an O vacancy near the interface between monoclinic HfO2(001) and amorphous SiO2, HfO2 on top (0.6 Å into the amorphous SiO2 from interface 2, at a site bonded to 1 Hf + 1 Si) was studied in HISS (remark: one site in one model; a metastable level in HSE06; the same calculation in HSE06 missed its lab check), where its (+1/0) charge transition level above the VBM of monoclinic HfO2 equals 3.79 eV.

The reaction [CH3O3S]* + HfCl4 → Cl* + [CH3O3S]HfCl3* at a full inhibitor layer of methanesulfonic acid (bound by MeSO3H → CH3SO3* + ½ H2; 5.7 per nm²) on bare Ru(0001) surface (1.57 nm² cell) was studied in r2SCAN+rVV10 (remark: not checked against measurements), where its energy of the adsorbed products relative to the separated reactants equals -0.91 eV.

one F atom replacing one O atom in amorphous Ga-Zn oxide (Ga:Zn atomic ratio 1:5) (at an O site originally bonded to Zn at 1.90 Å, Zn at 1.95 Å, Zn at 1.99 Å, Zn at 2.06 Å) was studied in HSE06 (relaxed in HSE06) (remark: a learned potential made the glass; not checked against measurements; one site in one model), where its ΔE for filling V_O with ½F2 (q = 0 → +1, EF = E_CBM, negative if favorable) equals -3.91 eV and its ΔE for filling V_O with ½F2 (q = +2 → +1, EF = E_CBM, negative if favorable) equals -4.55 eV.

One impact of a neutral 15 eV He atom on bare W(100) surface (incident along the normal, on a line that passes 0.81 Å from W at the top and 1.67 Å from W 1.5 Å below the top, slab at 0 K, at the moment of the greatest force on the projectile) was studied in RPBE on r2SCAN geometries (remark: not checked against measurements; one trajectory, not a mean), where its potential energy relative to the slab at rest and the projectile at infinity equals 9.66 eV.